We ran MACE-MPA-0 (machine-learned potential) on monoclinic Ca1 Hf1 P4 Pd4 (C2/m) (under uniaxial strain of +1% in the [010] direction) and found that its strain energy Es is 0.501 meV atom⁻¹ and its σ (uniaxial, tension positive) is 1.013 GPa.

We ran PBE on Hg2SSe (P3m1) (-1.2% biaxial strain in the (0001) plane) and found that its strain energy Es is 2.073 meV atom⁻¹ and its avg. in-plane stress (+ = tension) is -0.964 GPa.

When Zr2Nb3C2N3 (Cm) (+4.5% uniaxial strain along [100], other dimensions held) is calculated with r²SCAN (remark: doubtful: it includes the strain energy of another functional's geometry), the strain energy Es is 12.40 meV atom⁻¹.

When cubic thoria (ThO2) (Fm-3m) ([001]–[110] shear strain: +5.4%) is calculated with r²SCAN, the strain energy Es is 10.12 meV atom⁻¹ and the τ_shear is 4.092 GPa.

We ran PBE on SiO2 (P6222) (-1% biaxial strain in the (0001) plane) and found that its strain energy Es is 1.400 meV atom⁻¹ and its avg. in-plane stress (+ = tension) is -1.432 GPa.

We ran MACE-MPA-0 (machine-learned potential) on orthorhombic Ge2 Se1 Sn1 Te2 (Imm2) (ε_biax = +3.6% in the (001) plane) and found that its strain energy Es is 16.48 meV atom⁻¹ and its avg. in-plane stress (+ = tension) is 2.514 GPa.

We ran PBEsol+D3(BJ) on cubic H6 Li1 Na1 Si1 (F-43m) (under uniaxial strain of +0.5% in the [111] direction) and found that its strain energy Es is -0.075 meV atom⁻¹ and its σ (uniaxial, tension positive) is 0.289 GPa.

We ran PET-MAD-S 1.6+D3(BJ) (machine-learned potential) on trigonal ordered In0.5Ga0.25Al0.25N (P3m1) ([0001] axis strained by +2.4%, remaining dimensions unchanged) and found that its strain energy Es is 7.798 meV atom⁻¹ and its σ (uniaxial, tension positive) is 7.824 GPa.

We ran rigid-ion Morse (force field) on MgZn2O3 (P3m1) (+0.75% biaxial strain in the (0001) plane) and found that its strain energy Es is 0.992 meV atom⁻¹ and its avg. in-plane stress (+ = tension) is 1.774 GPa.

We ran PET-OMAD-S (machine-learned potential) on cubic Al1 Nb4 Te8 (F-43m) (ε_biax = -3% in the (111) plane) and found that its strain energy Es is 16.08 meV atom⁻¹ and its avg. in-plane stress (+ = tension) is -3.548 GPa.

When monoclinic ordered Sb2S1.5Te1.5 (C2/m) (under uniaxial strain of -1.2% in the [001] direction) is calculated with LDA, the strain energy Es is 0.716 meV atom⁻¹ and the σ (uniaxial, tension positive) is -0.682 GPa.

We ran AM05 on a sheet of PtPdSe2S2 (-0.8% biaxial strain in its plane) and found that its strain energy Es is 1.371 meV atom⁻¹ and its mean normal membrane stress (tension positive) is -1.029 N/m.

We ran MACE-MPA-0 (machine-learned potential) on orthorhombic ordered Hf0.25Zr0.75O2 (Pmm2) ([010] axis strained by -2.4%, remaining dimensions unchanged) and found that its strain energy Es is 7.127 meV atom⁻¹ and its σ (uniaxial, tension positive) is -8.397 GPa.

We ran CHGNet 0.3.0+D3(BJ) (machine-learned potential) on beta-gallium(II) selenide (ε_biax = -1.2% in the (0001) plane) and found that its strain energy Es is 1.597 meV atom⁻¹ and its avg. in-plane stress (+ = tension) is -0.961 GPa.

We ran PET-OMat-S (machine-learned potential) on thortveitite-type In2Ge2O7 (C2/m) (-1.5% biaxial strain in the (001) plane) and found that its strain energy Es is 3.331 meV atom⁻¹ and its avg. in-plane stress (+ = tension) is -2.715 GPa.

When an isolated sheet of nickel(II) chloride (NiCl2) (-1.2% in-plane biaxial strain) is calculated with PET-OMat-S (machine-learned potential), the strain energy Es is 2.095 meV atom⁻¹ and the mean normal membrane stress (tension positive) is -0.811 N/m.

When orthorhombic ordered In0.5Ga0.5P (Pmn2_1) (ε_biax = -1.5% in the (001) plane) is calculated with PBE, the strain energy Es is 3.590 meV atom⁻¹ and the avg. in-plane stress (+ = tension) is -1.658 GPa.

We ran PBE on 2H-CuGaO2 (P63/mmc) (-1% biaxial strain in the (0001) plane) and found that its strain energy Es is 2.131 meV atom⁻¹ and its avg. in-plane stress (+ = tension) is -2.728 GPa.

We ran GFN1-xTB (tight binding) on hexagonal ordered W0.5Mo0.5Se2 (P-6m2) (ε_biax = +1.5% in the (0001) plane) and found that its strain energy Es is 4.771 meV atom⁻¹ and its avg. in-plane stress (+ = tension) is 2.540 GPa.

When tetragonal Ba1 O2 Sn1 (P4mm) (ε_biax = -0.75% in the (001) plane) is calculated with PBE, the strain energy Es is 0.404 meV atom⁻¹ and the avg. in-plane stress (+ = tension) is -0.458 GPa.

When monoclinic Fe1 S2 Se2 Zr2 (Cm) (ε_biax = +1% in the (001) plane) is calculated with SevenNet-l3i5+D3(BJ) (machine-learned potential), the strain energy Es is 1.627 meV atom⁻¹ and the avg. in-plane stress (+ = tension) is 1.303 GPa.

When zinc-blende GaAs (F-43m) (-4.5% uniaxial strain along [111], other dimensions held) is calculated with GFN1-xTB (tight binding), the strain energy Es is 16.38 meV atom⁻¹ and the σ (uniaxial, tension positive) is -5.165 GPa.

We ran PET-OMat-S+D3(BJ) (machine-learned potential) on monoclinic CaCH2O3Cl (C2/m) (ε_biax = -1% in the (001) plane) and found that its strain energy Es is 1.081 meV atom⁻¹ and its avg. in-plane stress (+ = tension) is -1.492 GPa.

We ran r²SCAN on Mg2SSe (P-4m2) (+3.6% biaxial strain in the (001) plane) and found that its strain energy Es is 8.742 meV atom⁻¹ and its avg. in-plane stress (+ = tension) is 1.531 GPa.

We ran PBEsol on orthorhombic ordered Ba0.75Sr0.25SnO3 (Pmm2) (under uniaxial strain of +2.4% in the [100] direction) and found that its strain energy Es is 5.495 meV atom⁻¹ and its σ (uniaxial, tension positive) is 5.406 GPa.

When orthorhombic Re1 W1 (Cmmm) (ε_biax = +1% in the (100) plane) is calculated with SevenNet-l3i5 (machine-learned potential), the strain energy Es is 1.960 meV atom⁻¹ and the avg. in-plane stress (+ = tension) is 2.032 GPa.

When Cr3Si-type Mo3Al (ε_biax = -1.2% in the (001) plane) is calculated with EAM (force field), the strain energy Es is 6.296 meV atom⁻¹ and the avg. in-plane stress (+ = tension) is -5.166 GPa.

When manganese metagermanate ilmenite (under uniaxial strain of -2.4% in the [0001] direction) is calculated with SevenNet-l3i5 (machine-learned potential), the strain energy Es is 3.958 meV atom⁻¹ and the σ (uniaxial, tension positive) is -4.783 GPa.

We ran r²SCAN on cubic SrTiO3 (Pm-3m) (+1.5% biaxial strain in the (001) plane, other dimensions held) and found that its strain energy Es is 7.088 meV atom⁻¹ and its avg. in-plane stress (+ = tension) is 6.298 GPa.

When fcc gold (under uniaxial strain of -0.8% in the [001] direction) is calculated with PET-OMat-S (machine-learned potential), the strain energy Es is -0.023 meV atom⁻¹ and the σ (uniaxial, tension positive) is 0.037 GPa.

When Ba2ZrS4 (I4/mmm) (-0.5% biaxial strain in the (001) plane) is calculated with PET-OMAD-S (machine-learned potential), the strain energy Es is 0.569 meV atom⁻¹ and the avg. in-plane stress (+ = tension) is -0.680 GPa.

When rhombohedral Mo1 S1 Te1 (R3m) (ε_biax = +3% in the (0001) plane) is calculated with LDA, the strain energy Es is 24.05 meV atom⁻¹ and the avg. in-plane stress (+ = tension) is 6.043 GPa.